Computed values

At the PW91 level, V<sub>2</sub>FeCoPd<sub>6</sub>Ni<sub>6</sub> (I-42m, No. 121) (remark: doubtful: it includes the strain energy of another functional's geometry) shows a mixing energy relative to VFePd<sub>3</sub>Ni<sub>3</sub> and VCoPd<sub>3</sub>Ni<sub>3</sub> in the P-4m2 structure of 1.955 meV atom⁻¹.